First-principles data

N12 run on trigonal In4Al2NAs5 (space group P3m1), (0001) plane strained biaxially by -3%, remaining dimensions unchanged finished: strain energy E_s = 22.30 meV/atom, direction-averaged in-plane stress σ_ip (positive for tension) = -5.194 GPa
DFT-r2SCAN run on cubic Rb3TaS4 (space group I-43m) finished: volume = 32.9 Å³ per atom
MS2 run on HfAgZn2 (space group Fm-3m), on the lattice of LaAgZn2 finished: density of states within about 0.2 eV of the Fermi energy = 0.520 states/eV per atom, mean magnitude of the group velocity on the Fermi surface = 5.397 10⁵ m/s
PET-OMAD-S+D3(BJ) (machine-learned potential) run on monoclinic AuCl3 (space group P21/c), [001]–[010] shear strain: +4.5% finished: strain energy E_s = 1.948 meV/atom, shearing stress (τ) = 0.599 GPa
DFT-r2SCAN run on monoclinic ordered GaP0.6As0.4 (space group C2), (010) plane strained biaxially by -3%, remaining dimensions unchanged finished: CBM effective mass = 0.30 m_0
DFT-r2SCAN run on hexagonal La2O3 (space group P-3m1), +3.6% shear strain between [0001] and [1-100] finished: strain energy E_s = 4.349 meV/atom, shearing stress (τ) = 2.371 GPa
MACE-MPA-0 (machine-learned potential) run on rhombohedral CdCr2VO6 (space group R3), under uniaxial strain of +2% in the [11-20] direction finished: strain energy E_s = 2.560 meV/atom, axial stress under uniaxial loading (tensile positive) = 3.734 GPa
r2SCAN+SOC run on monoclinic Cu2CdSiS4 (space group C2) finished: calculated band gap = 1.61 eV; vs lab value: Cu2CdSiS4 (orthorhombic, Pmn21): band gap 2.45 eV
rev-vdW-DF2 run on monoclinic AsTe2 (space group C2/m), under uniaxial strain of -3% in the [100] direction (remark: doubtful: the gap is so narrow that the bands may be crossed or inverted) finished: calculated minimum direct energy gap = 0.348 eV
GW (G0W0 from HSE06) run on tetragonal Pb2AlTaO6 (space group P4/mmm) finished: calculated minimum direct energy gap = 3.088 eV, 50th-percentile optical transition energy = 7.990 eV
WC run on orthorhombic AgHgSI (space group Pmma) finished: directionally averaged hole effective mass (harmonic mean) = 1.220 m_0
M06-SX run on Pb2Mg2SSe3 (space group P4mm), +3% biaxial strain in the (110) plane finished: calculated minimum direct energy gap = 1.824 eV